Computed values

| compound | symmetry | case | functional | result |
|---|---|---|---|---|
| ordered Cd$_{0.5}$Zn$_{0.5}$Te | Pmm2, orthorhombic | +1% isotropic strain within the (001) plane | PET-OMat-S (machine-learned potential) | energy relative to the unstrained cell 0.904 meV/atom; mean in-plane stress, positive in tension 0.437 GPa |
| KZrF$_{5}$ | Immm, orthorhombic | -1% isotropic strain within the (001) plane | r²SCAN | energy relative to the unstrained cell 1.455 meV/atom; mean in-plane stress, positive in tension -1.190 GPa |
| zinc-blende CdS | F-43m | +0.75% uniaxial strain along [111] | r²SCAN | energy relative to the unstrained cell 0.240 meV/atom; uniaxial stress, positive in tension 0.516 GPa |
| ordered Sr$_{0.75}$Ca$_{1.25}$As | C2, monoclinic | +2.25% shear, axes [010] and [001] | GGA-PBEsol | energy relative to the unstrained cell 0.899 meV/atom; shear stress 0.454 GPa |
| InAl$_{2}$P$_{3}$ | P3m1, trigonal | +1% isotropic strain within the (0001) plane | GFN1-xTB (tight binding) | energy relative to the unstrained cell 1.875 meV/atom; mean in-plane stress, positive in tension 1.270 GPa |
| Rb$_{2}$LiIrBr$_{6}$ | P$\bar{3}$m1, trigonal | -1.2% isotropic strain within the (11$\bar{2}$0) plane | PET-OMat-S (machine-learned potential) | energy relative to the unstrained cell 0.559 meV/atom; mean in-plane stress, positive in tension -0.247 GPa |
| SnSb$_{2}$Te$_{4}$ | R$\bar{3}$m, rhombohedral | +2.4% biaxial strain in (0001), no Poisson relaxation | BEEF-vdW | energy relative to the unstrained cell 8.938 meV/atom; mean in-plane stress, positive in tension 1.619 GPa |
| Sn$_{3}$Ge$_{8}$Si | P3m1, trigonal | +6.75% shear, axes [11$\bar{2}$0] and [0001] | GGA-PBEsol | energy relative to the unstrained cell 10.43 meV/atom; shear stress 1.865 GPa |